r2SCAN+U shifted to the HSE06 gap predicts that Na6Ni3MnSb2O12 [P2] has a direct absorption edge (α = 1 μm⁻¹) of 3.95 eV, a computed offset of the absorption onset above the band gap of 1.12 eV, a direct absorption edge (α = 10 μm⁻¹) of 5.27 eV, a direct contribution to the absorption coefficient at 589 nm of 0.00 per μm and a η_max of an ideal 0.5 μm thick solar cell (direct transitions only) of 0.4 %.

r2SCAN shifted to the HSE06 gap gives Li5(PO4)F2 [Amm2] a direct absorption edge (α = 1 μm⁻¹) of 9.26 eV, a computed offset of the absorption onset above the band gap of 0.98 eV, a direct absorption edge (α = 10 μm⁻¹) of 9.73 eV, a direct contribution to the absorption coefficient at 589 nm of 0.00 per μm and a η_max of an ideal 0.5 μm thick solar cell (direct transitions only) of 0.0 %.

r2SCAN+U shifted to the HSE06 gap gives Rb3Ce(AsO4)2 [P-3m1] a direct absorption edge (α = 1 μm⁻¹) of 5.31 eV, a computed offset of the absorption onset above the band gap of 1.52 eV, a direct absorption edge (α = 10 μm⁻¹) of 7.40 eV, a direct contribution to the absorption coefficient at 589 nm of 0.00 per μm and a η_max of an ideal 0.5 μm thick solar cell (direct transitions only) of 0.0 %.

r2SCAN+U+rVV10 shifted to the HSE06 gap gives MnVBr4 [P2/m] a direct absorption edge (α = 1 μm⁻¹) of 4.08 eV, a computed offset of the absorption onset above the band gap of 0.16 eV, a direct absorption edge (α = 10 μm⁻¹) of 5.31 eV, a direct contribution to the absorption coefficient at 589 nm of 0.00 per μm and a η_max of an ideal 0.5 μm thick solar cell (direct transitions only) of 0.0 %.

r2SCAN shifted to the HSE06 gap gives Tl2GaF5 [Cmcm] a direct absorption edge (α = 1 μm⁻¹) of 5.28 eV, a computed offset of the absorption onset above the band gap of 0.09 eV, a direct absorption edge (α = 10 μm⁻¹) of 5.64 eV, a direct contribution to the absorption coefficient at 589 nm of 0.00 per μm and a η_max of an ideal 0.5 μm thick solar cell (direct transitions only) of 0.0 %.

r2SCAN+rVV10 shifted to the HSE06 gap predicts that Na2TlHoBr6 [R3] (remark: 4f levels left out) has a direct absorption edge (α = 1 μm⁻¹) of 4.92 eV, a computed offset of the absorption onset above the band gap of 0.03 eV, a direct absorption edge (α = 10 μm⁻¹) of 4.98 eV, a direct contribution to the absorption coefficient at 589 nm of 0.00 per μm and a η_max of an ideal 0.5 μm thick solar cell (direct transitions only) of 0.0 %.

r2SCAN shifted to the HSE06 gap gives SrCdF4 [I41/a] a direct absorption edge (α = 1 μm⁻¹) of 6.99 eV, a computed offset of the absorption onset above the band gap of 0.56 eV, a direct absorption edge (α = 10 μm⁻¹) of 7.36 eV, a direct contribution to the absorption coefficient at 589 nm of 0.00 per μm and a η_max of an ideal 0.5 μm thick solar cell (direct transitions only) of 0.0 %.

r2SCAN shifted to the HSE06 gap gives vanadium dioxide fluoride [P2_12_12_1] a direct absorption edge (α = 1 μm⁻¹) of 3.52 eV, a computed offset of the absorption onset above the band gap of 0.01 eV, a direct absorption edge (α = 10 μm⁻¹) of 3.52 eV, a direct contribution to the absorption coefficient at 589 nm of 0.00 per μm and a η_max of an ideal 0.5 μm thick solar cell (direct transitions only) of 1.2 %.